[DFT (LDA)] SrCaNbTiO6 (Pmmm) (remark: doubtful: it includes the strain energy of another functional's geometry): alloy formation enthalpy from the P4/mmm parent compounds Sr2NbTiO6 and Ca2NbTiO6 = 1.043 meV atom⁻¹